free-standing rutile (P42/mnm) TiO2(110) slab with 6 cation layers, 2×1 cell, bare, doped with 1 Be for Ti and 1 O vacancy per 38 Å² cell, dopants in the outermost cation layer / PBEsol on r²SCAN+rVV10 geometries (remark: not checked against measurements) / solution energy (taking up wurtzite BeO and giving off rutile TiO2) 1.170 eV per Be / change in vacuum-level offset upon doping (face nearer the dopants minus far face) 0.09 eV
cubic MgO (100) slab model (rock salt, Fm-3m, 7 cation layers, no substrate), 3×3 cell, bare, doped with 1 Be for Mg per 79 Å² cell, dopants in the second cation layer / LDA on r²SCAN+rVV10 geometries (remark: not checked against measurements) / solution energy (taking up wurtzite BeO and giving off rock-salt MgO) 1.641 eV per Be / change in vacuum-level offset upon doping (face nearer the dopants minus far face) -0.29 eV
a free-standing (001) film of 6 cation layers cut from polar orthorhombic (Pca21) ZrO2, polar axis c, 1×2 cell, with 2 × (OH⁻ added on the positive face and H⁺ added on the negative face), doped with 1 Be for Zr and 1 O vacancy per 53 Å² cell, dopants in the outermost cation layer at the polarization's negative face / PBEsol on r²SCAN+rVV10 geometries (remark: not checked against measurements) / incorporation energy per Be dopant from wurtzite BeO, with monoclinic ZrO2 as by-product 0.128 eV per Be